DFT results

rutile titanium dioxide, iron-for-titanium substitution (Fe(Ti)), charge +2, spin 2, about Cs symmetry, nucleus: Ti with 6 O at 1.86 to 2.08 Å, 2.98 Å from the atom with the most spin
functional: HSE06
remark: hardly checked against measurements for such a metal
principal ⁴⁷Ti hyperfine value (smallest in size): -1.40 MHz
principal ⁴⁷Ti hyperfine value (middle in size): -1.63 MHz
principal ⁴⁷Ti hyperfine value (largest in size): -2.77 MHz
core-polarization part of the isotropic ⁴⁷Ti hyperfine coupling: -0.13 MHz